Computed values

orthorhombic ordered Ga0.8Al0.2P (space group Imm2), Va_P^{×} center (next to 2 Al and 2 Ga), supercell of 30 atoms | HSE06 (remark: doubtful) | net spin moment of the cell: 0.500 μB | largest spin moment on one atom: 0.078 μB
orthorhombic disilicon dinitride oxide (space group Cmc21), F_O center, on 1 of 6 sublattice sites | LDA | net spin moment of the cell: 0.973 μB | largest spin moment on one atom: 0.208 μB
rhombohedral In2ScGaO6 (space group R3), Va_Sc^{×} center, supercell of 40 atoms | r2SCAN | net spin moment of the cell: 3 μB | largest spin moment on one atom: 0.509 μB
BN, S substituting for N in a sheet, 1 in 16 | r2SCAN | net spin moment of the cell: 1 μB | largest spin moment on one atom: 0.048 μB
Na2SeO4 (space group Fddd), neutral Na interstitial, 28-atom cell | PBEsol | net spin moment of the cell: 1 μB | largest spin moment on one atom: 0.267 μB
ScInAl2O6 (space group R3), neutral Sc vacancy, 40-atom cell | LAK | net spin moment of the cell: 3 μB | largest spin moment on one atom: 0.484 μB
HgTiN2 (space group P3m1), Si substituting for N (4-fold site), 1 in 18 | LDA | net spin moment of the cell: 0.971 μB | largest spin moment on one atom: 0.269 μB
monoclinic Y2Sc3InN6 (space group Cm), Va_Y^{×} center (site 1 of 2), supercell of 24 atoms | PBE (remark: doubtful) | net spin moment of the cell: 0.150 μB | largest spin moment on one atom: 0.031 μB
Mg3ZnO4 (space group Pm-3m), Al substituting for Zn, 1 in 4 | LAK (remark: doubtful) | net spin moment of the cell: 0.344 μB | largest spin moment on one atom: 0.039 μB
BeZnO2 (space group I-42d), Au substituting for Zn, 1 in 10 | PBE+D3(BJ) | net spin moment of the cell: 1 μB | largest spin moment on one atom: 0.395 μB
antimony(III) selenide, I_Se center (site 1 of 3) in a sheet, dopant: I, 16.7% | LDA (remark: doubtful: the moment doesn't fit the electron count, so bands are partly filled on this k-mesh) | net spin moment of the cell: 0.714 μB | largest spin moment on one atom: 0.191 μB
trigonal W2Mo2S3Se5 (space group P3m1), Fe_Mo center (site 1 of 2), on 1 of 6 sublattice sites | PBE+D3(BJ) | net spin moment of the cell: 2 μB | largest spin moment on one atom: 1.349 μB